r2SCAN+rVV10, with independent particles gives Sc2IrGa8 (P4/mmm) a k (film, λ = 248 nm) of 2.88 and a n (film, λ = 248 nm) of 1.69.
DFT-r2SCAN predicts that orthorhombic SnAu2BaS4 (C2221, #20) has an ε_∞ of 6.86.
DFT-r2SCAN predicts that tetragonal Mo2Sc5 (I4/mmm, #139) (remark: the magnetic order is undecided) has a largest atomic magnetic moment of 0.60 μ_B, a μ_0M of 0.19 T, a magnitude of the spin polarization at the Fermi level of 3 % and an energy gain of the FM state over the most stable alternative spin configuration of -1 meV per magnetic atom.
DFT-r2SCAN gives tetragonal GaHg2CuS4 (I-4, #82) a density of 6.26 g/cm³, an energy above the convex hull of competing phases of 17 meV/atom and a crystal binding energy relative to isolated atoms of 2.89 eV/atom.
DFT-r2SCAN predicts that FeCo4Al3 (P4/mmm) has a bulk modulus B_0 of 192 GPa.
DFT-r2SCAN gives trigonal AlGaCu2O4 (P-3m1, #164) a smallest zone-centre mode Grüneisen parameter γ_i (ω > 50 cm⁻¹) of -1.77, a Grüneisen parameter γ of the highest Γ-point mode of 1.05, a pressure coefficient of the highest zone-center phonon frequency of 4.80 cm⁻¹ per GPa, a highest zone-centre vibrational wavenumber excluding the longitudinal-optical (LO) shift of 793 cm⁻¹, a dω/dP of the highest-frequency Raman mode of 5.21 cm⁻¹ per GPa and a bulk modulus from hydrostatic compression of 173 GPa.
DFT-HSE06 gives triclinic Mg5Ca3Si8O24 (P1, #1) a density of 3.21 g/cm³ and an energy above the convex hull of competing phases of 9 meV/atom.
DFT-r2SCAN gives Li2ZrP2 (P-3m1) a net magnetization of 0.00 Bohr magnetons per atom.
Boltzmann equation in r2SCAN predicts that hexagonal Bi2Si3O9 (P63/m, #176) has a proportion of κ_L due to wave-like phonon tunnelling at 300 K (Boltzmann equation, r2SCAN) of 10.88 %, a ratio of largest to smallest principal lattice thermal conductivity at 300 K from the phonon Boltzmann equation at the r²SCAN level of 1.12, a lattice contribution to the thermal conductivity along the least conducting axis at 300 K, calculated by solving the BTE with the r²SCAN functional of 2.49 W m⁻¹ K⁻¹, an average phonon linewidth-to-frequency ratio at 300 K from the Boltzmann transport equation with r2SCAN of 2.21 % and an average κ_L at 300 K (BTE, r2SCAN) of 2.69 W m⁻¹ K⁻¹.
AMSET without the carriers' screening of phonons (r2SCAN's bands fitted to HSE06's, with spin-orbit coupling) gives BIBO (BiB3O6) a Seebeck coefficient calculated with AMSET at 900 K and an electron concentration of 10¹⁹ cm⁻³ of -578 uV/K, an electron POP scattering rate at 900 K (undoped crystal) of 1650.1 per ps and a relative contribution of polar optical phonons to electron scattering in the pure crystal at 900 K of 67 %.
DFT-r2SCAN gives tetragonal AuLi3O3 (P42/mnm, #136) a density of 5.98 g/cm³, an energy above the convex hull of competing phases of -22 meV/atom and a crystal binding energy relative to isolated atoms of 3.89 eV/atom. In the lab, it shows a density of 5.93 g/cm³ (powder, from unit cell).
r2SCAN with independent particles and r2SCANh's gap gives monoclinic Cu2GeS3 (Cc) (gap: own, wavelength: 589, thickness: 500) a variation of the optical absorption onset with polarisation of 0.13 eV, a linear absorption coefficient at a wavelength of 589 nm of 20.51 per μm, a theoretical maximum solar cell efficiency for a film 500 nm thick of 31.2 % and an IPA optical dielectric constant of 9.27.